Calculated properties

amorphous In-Ga-O with In:Ga = 2:1, Ga atom (neighbours O at 1.81, 1.84 and 1.90 Å; H at 1.66 Å; nearest metal In at 3.06 Å; 1.66 Å from the defect) at an O vacancy holding two H (charge +2; as one H on metal and a hydroxyl; the missing O was bonded to 2 In and 2 Ga; nearest metals Ga at 1.9 Å, In at 2.2 Å, In at 2.3 Å, Ga at 3.3 Å and Ga at 3.5 Å) by LAK ΔSCF on r2SCAN geometries (remark: not checked against measurements; a learned potential made the glass; without the cell's charged background, about 0.2 eV higher per unit of positive charge) → core-level Ga 2p binding-energy shift (relative to its element's mean in the defect-free film) 0.23 eV
O loss from adsorbed HCOOH to give CHOH* and O* on Rh(111) after preadsorption of 1.3 C5H5 per nm², supercell area of 1.57 nm² by rev-vdW-DF2 (remark: this method missed its lab check on clean surfaces' barriers; the clean surface's cell may differ in width) → energy of the transition state less that on the clean surface, both relative to the gas -0.05 eV
Cu2O in Pn-3m, Zn on Cu's site next to a vacancy of O, charge -1, atom: Cu with 1 O at 1.94 Å, 2 Cu at 2.34 to 2.38 Å and 1 Zn at 2.58 Å, 1.5 Å from the defect by r2SCAN ΔSCF (remark: such values missed their lab check, which had only other elements; less sure, as charge may have moved towards the hole) → core-level Cu 2p binding-energy shift (relative to the perfect crystal) -0.59 eV, final-state (screening) part of the Cu 2p shift (relative to the perfect crystal) -0.18 eV
uncovered (0001) face of ruthenium, band of the rock of CH3 bonded to three Ru (mixed with the torsion of CH3 bonded to three Ru; the higher in wavenumber of 2 such; one mode per cell) at the reacting site after the step SiMe3* → SiMe2* + Me* (earlier: SiMe3(NMe2) dissociates at its bond to NMe2), 1.0 nm² surface cell by r2SCAN+rVV10 (remark: such values missed their lab check in r2SCAN+rVV10; the product may have lower forms) → harmonic wavenumber 486 cm-1
adsorbed C2 on θ-CuAl2(101) with mixed Al/Cu termination by RPBE//rev-vdW-DF2 (remark: the same calculation in rev-vdW-DF2 missed its lab check; the surface itself rearranges) → formation energy (against CH4(g) and H2(g)) 4.92 eV
single S adatom on the bare W termination of WC(0001) by r2SCAN+rVV10 (remark: not checked against measurements) → adsorption energy from the free atom (negative if bound) -6.849 eV
Cl/Si(111) (1 ML, one Cl on each top Si), F atom (bonded to Si of the surface; F-surface Si 1.64 Å) of reacted F2 (split into 2 × F (on Si)), coverage 0.87 × 10¹⁴ cm⁻² by HSE06 ΔSCF on r2SCAN+rVV10 geometries (remark: not checked against measurements; other products may be lower) → core-level F 1s binding-energy shift (relative to F bonded to F in gaseous F2) -5.20 eV
tetragonal rutile stannic oxide, Ca_Sn, total magnetic moment 3 μB for q = +1 and 2 μB for q = 0 by HSE06 + one-dimensional multiphonon theory (remark: the spin is unsure; the carrier changes its orbital on the way; from an extrapolated curve; such values missed their lab check badly, and real capture can be far faster) → direct multiphonon capture cross-section at 300 K (hole capture at charge 0) 3.4e-16 cm², direct multiphonon capture cross-section at 150 K (hole capture at charge 0) 4.2e-17 cm², direct multiphonon capture cross-section at 450 K (hole capture at charge 0) 9.1e-16 cm², direct multiphonon capture coefficient at 300 K (hole capture at charge 0) 3.4e-09 cm³/s, activation energy of the capture cross-section near 300 K (hole capture at charge 0) 0.07 eV
non-crystalline In–Ga–Zn oxide with [In]:[Ga]:[Zn] = 4:1:1, O atom (bonded to 4 In at 2.10 to 2.46 Å), quenched structure 6, no defects by HSE06 on r2SCAN geometries (remark: such values missed their lab check; a learned potential made the glass; the sign means little, as η is near 1) → quadrupole coupling C_Q of ¹⁷O 1.46 MHz
bilayer of GaSe-type GaInS2 (S-In-Ga-S from the bottom) on PtSe2 in AbC AbbA stacking, stacking listed bottom to top, anions in uppercase, layers strained to a common in-plane lattice constant by optB86b-vdW (remark: not checked against measurements) → electrostatic potential step (vacuum above minus below) 421.2 mV, interlayer shear mode of rigid layers 16.5 cm-1, interlayer breathing mode of rigid layers 24.2 cm-1
4H-carborundum in P6_3mc, complex formed by a Si-site vacancy and substitutional vanadium on the Si site, hexagonal and quasi-cubic Si sites, net spin 0 μB at charge +1 and 1 μB at charge 0, metastable configuration at charge +1 by HISS (remark: the same atoms are lower as another defect; the spin is unsure; may be a broken-symmetry spin state; a lower electronic state was found; such values missed their lab check) → relaxation energy (charge +1, from the geometry of charge 0) 0.33 eV, Huang Rhys factor (charge +1, from the geometry of charge 0) 4.8, effective phonon energy (charge +1, along the +1/0 configuration coordinate) 59 meV, relaxation energy (charge 0, from the geometry of charge +1) 0.38 eV, Huang Rhys factor (charge 0, from the geometry of charge +1) 5.4, effective phonon energy (charge 0, along the +1/0 configuration coordinate) 63 meV
hafnium mononitride (HfN) in Fm-3m, freestanding 1.69 nm thick membrane with (111) surface orientation, made, 13 atomic layers, Hf-terminated on both sides, T = 300 K, transport along [10-1] by PBEsol + non-self-consistent spin-orbit coupling on rescaled r2SCAN geometries (remark: not checked against measurements; functionals differ widely on its moments) → ballistic conductance per width 16.7 G₀/nm, ballistic conductance per cross-sectional area 0.770 ×10¹⁵ S/m², ratio to the bulk's ballistic conductance per area 0.671, ratio to the bulk's conductivity (at the same constant relaxation time) 0.307
hydroxylated (001) face of monoclinic-phase HfO2 with bridge-bonded OH at an areal density of 7.6 nm⁻², band of the bend of OH bonded to two Hf (the 4th highest in wavenumber of 4 such; one mode per cell) at the reacting site after the step O-H* + MoO2Cl2 → O-MoO2Cl* + HCl, 1.1 nm² surface cell by r2SCAN+rVV10 (remark: not checked against measurements; the product may have lower forms) → infrared intensity (per cell, field normal to the surface) 18 km/mol
Sn at the Rh(111)/TiN(111) coincidence interface with Ti-terminated TiN, 1 solute per 1.00 nm², 16:13 surface unit cell match, twist angle 13.9°, TiN strain -0.4% and -0.4% by DFT-r2SCAN (remark: not checked against measurements; an idealized interface, with no sites tried inside the TiN; the conductor would break within itself first) → free-surface segregation energy from a substitutional site in bulk Rh (negative if bound) (solute on the Rh fracture surface) -1.44 eV
alpha-aluminium oxide in R-3c, Cu_i-Ca_Al, charge -1, spin 1/2, about C3 symmetry, nucleus: Ca with 9 O at 2.04 to 2.80 Å, part of the defect, 2.7 Å from the atom with the most spin by PBEsol on HSE06 geometries (remark: this charge is never the stable one) → quadrupole coupling eQVzz/h of ⁴³Ca -8.74 MHz, net spin on the atom (in its Voronoi cell) 0.001 electrons
gaseous SnMe3(tBu), name: (tert-butyl)trimethyltin by G0W0@ωB97X-D3(BJ)//ωB97X-D3(BJ) (remark: not checked against measurements) → binding energy of occupied level 14 (counted from the highest, with levels of like energy grouped) 22.2 eV, binding energy of occupied level 15 (counted from the highest, with levels of like energy grouped) 25.1 eV
entrance complex for the Al(CH2)(CH3)2 + OH abstraction channel of the gas-phase O + Al(CH3)3 reaction, 2S+1 = 3 by PW6B95-D3(BJ)//ωB97X-D3(BJ) (remark: not checked against measurements) → enthalpy at 298 K relative to the separated reactants -164.2 kJ/mol
InSb (F-43m) with Ge on 6.25% of the Sb sites (9.0×10²⁰ cm⁻³), periodic array of neutral dopants, at the undoped r2SCAN+rVV10 lattice, no spin-orbit coupling by TASK on r2SCAN geometries (remark: not checked against measurements) → dopant scattering potential for holes (rms matrix element times cell volume, between states 0.68 Å⁻¹ apart and 0.27 eV from the band edge) 61 eV Å³
gas-phase conversion of Hf(OH)2Cl2 to Hf(OH)3Cl via protonolysis by H2O with release of HCl by ωB97M-V//ωB97X-D3(BJ) (remark: this method missed its lab check on activation energies; the saddle lies below the separated products) → activation enthalpy at 298 K (from separated reactants, singlet path) 17.6 kJ/mol
substitutional magnesium on an titanium site in a-Ru50Ti50, averaged over sites by DFT-r2SCAN (remark: not checked against measurements; a learned potential made the glass; only 1 site gave a value; sites were chosen for an easy hop of the host's atom) → binding energy to a neighbouring Ti vacancy (positive if they attract) 0.01 eV, barrier to hop into a neighbouring Ti vacancy 0.40 eV
h-BN in P63/mmc, N on B's site, at the measured lattice, charge -1, spin 1/2, about Cs symmetry, nucleus: N with 1 N at 1.42 Å and 2 B at 1.43 to 1.47 Å, 1.42 Å from the atom with the most spin, mean of 2 alike by DFT-HSE06 (remark: a lower, rearranged state exists) → principal ¹⁴N hyperfine value (smallest in size) -2.49 MHz, principal ¹⁴N hyperfine value (middle in size) -5.46 MHz, principal ¹⁴N hyperfine value (largest in size) -6.28 MHz, core-polarization part of the isotropic ¹⁴N hyperfine coupling -0.09 MHz
bare Cu(111), surface Cu atom (bonded to H and 9 Cu; level with the adsorbate-free surface's top heavy atom; one of 3 alike) beside the adsorbed product of the step NH3 → NH2* + H* (NH3 dissociates at a bond to H), coverage 1.14 per nm² by r2SCAN on r2SCAN+rVV10 geometries (remark: the product may have lower forms) → Bader charge of Cu (ground state) 0.07 e, Bader charge of Cu (with the core hole, counting its charge) 0.56 e
Zn2SiO4 in the amorphous state, reaction Si-O + HCl → Si-Cl + H-O of one molecule with one Si-O bond, for cleavage of one typical Si–O bond of length 1.65 Å, Si center bound to 4 O, departing O bound to 1 Si and 2 Zn, angles at O of 117° and 134° to the bond by r2SCAN+rVV10 (remark: this method missed its lab check on reaction energies; a learned potential made the glass; other bonds change too; the search is unsure in glasses with a metal; the molecule splits at another bond first; the attacked bond doesn't fully break) → free energy of reaction (each gas at 1 bar, 25 °C) 2.81 eV, free energy of reaction (each gas at 1 bar, 400 °C) 3.41 eV, free energy of reaction (each gas at 1 bar, 900 °C) 4.17 eV
tantalum mononitride (TaN) in P-6m2, V_Ta–Br complex by RPBE on rescaled r2SCAN geometries (remark: not checked against measurements; the small cell strains the interstitial, raising its energy) → log10 of the vacancies per host atom needed to trap half of the Br (100 °C) -94.0, log10 of the vacancies per host atom needed to trap half of the Br (400 °C) -52.3, log10 of the vacancies per host atom needed to trap half of the Br (800 °C) -33.0
Ge-Ge bond of the SiGe cluster model GeH(SiH3)2-GeH3 undergoing oxidation by peroxyacetic acid in aqueous solution, oxidation in a single elementary step, 1 molar etchant, 3 more waters included explicitly by LC-ωPBE-D3(BJ)/SMD//B3LYP-D4 (remark: this method missed its lab check; the change with temperature is unreliable; B3LYP-D4 and ωB97M-V disagree, so the saddle may be misplaced; ωB97M-V's barriers for Ge and SiGe are far above those from measured etch rates) → log10 of the Eyring rate per bond in s⁻¹ (80 °C, 1 mol/L of etchant) -14.8
silanol-terminated SiO2 (α-cristobalite, (101) face) with 4.9 single ≡Si–OH sites per nm², C atom (bonded to 3 H and C; one of 8 alike) of intact adsorbed Zr(OiPr)4, coverage 0.61 × 10¹⁴ cm⁻² by r2SCAN on r2SCAN+rVV10 geometries (remark: at best metastable, as a reacted form is lower) → Bader charge of C (ground state) -0.02 e, Bader charge of C (with the core hole, counting its charge) -1.13 e, adsorbate's gain of Bader electrons with the core hole (which overstates the charge transfer) 0.06, range of the initial-state C 1s shifts over the like atoms (highest less lowest) 0.34 eV
O_i near the interfaces of the ZrO2/SiO2/Si(001) stack, 0.9 Å into the amorphous SiO2 film, measured from interface 1 (top (001) surface of Si in contact with SiO2), bonds to Si: 2 at charge +1, 2 at charge -2 by HISS (remark: one site in one model; one charge is only metastable; its rebonding leaves an atom further out short of a bond; the defect moves or rebonds away from this site; not converged with the cell's size; its depth differs with its charge; the same calculation in HSE06 missed its lab check) → transition level above valence band of Si (+1/-2) -0.05 eV, transition level above valence band of Si (-1/-2) -1.30 eV
c-indium sesquioxide, Ga_In-C_O, charge +4, C1 symmetry, local vibrational mode: the 3rd highest of 3 found about its light atoms, mainly a stretch of Ga-C by RPBE at r2SCAN's lattice (remark: its lab check passed, but had no case like this; the defect has a further local mode, which wasn't calculated) → harmonic wavenumber 785 cm-1
hydroxylated monoclinic ZrO2(001), with 7.5 bridging OH per nm², N atom (in C9H17N2Zr; bonded to 2 C and Zr) of the adsorbed product of the step O-H* + ZrCp(NMe2)3 → O-Zr(C5H5)(NMe2)2* + HNMe2, coverage 0.93 per nm² by r2SCAN+rVV10 (remark: the product may have lower forms) → bond length N-C 1.45 Å, bond length N-Zr 2.12 Å, height above the adsorbate-free surface's top heavy atom 2.0 Å
reaction SiH3Cl* → SiH3* + Cl* on Si-terminated tetragonal MoSi2(112) precovered with 1.8 C6H6 per nm², supercell area of 1.65 nm² by rev-vdW-DF2 → Si-Cl distance in the transition state (breaking bond) 2.34 Å, magnitude of the transition state's imaginary frequency (rigid slab) 174 cm-1, net Bader charge on the adsorbate in the transition state -0.26 e, zero-point correction to the forward barrier -0.03 eV
one Sr atom on substrate-free monolayer 1H-MoSe2 with a Mo-centred vacancy complex that includes all six Se neighbours, three from each face by HSE06+rVV10 on r2SCAN+rVV10 geometries (remark: not checked against measurements; the empty opening is metastable; leaving the opening costs more) → barrier to pass through the sheet from where it lands 0.32 eV
CH3OH* dissociating to CH2OH* + H* on Ir(111) at 2.5 Me-amd/nm², 1.61 nm² cell, Me-amd: N,N'-dimethylacetamidinate by RPBE//rev-vdW-DF2 → activation barrier from the adsorbed reactant 1.34 eV, reverse activation barrier from the separately adsorbed products 0.84 eV, energy of the transition state relative to the gas-phase reactant 1.15 eV